Simulation summary

* GaN, Ti_Ga, charge 0, spin 1/2, about Cs symmetry, nucleus: Ga with 4 N at 1.94 to 1.96 Å, 3.23 Å from the atom with the most spin, mean of 2 alike: HSE06 hybrid DFT (remark: the sign means little, as η is near 1) nuclear quadrupole coupling constant (NQCC) of gallium-69 2.93 MHz, EFG asymmetry parameter η 0.99
* monoclinic Ga2O3, Ge_Ga–v_Ga center, charge -1, spin 1/2, on the Ga site with 4 O at a mean 1.84 Å and the Ga site with 4 O at a mean 1.84 Å, about Cs symmetry, nucleus: Ga with 6 O at 1.91 to 2.12 Å, 2.01 Å from the atom with the most spin: PBEsol on HSE06 geometries (remark: this charge is never the stable one) nuclear quadrupole coupling constant (NQCC) of gallium-69 13.1 MHz, spin density integrated over the atom's Voronoi cell -0.005 electrons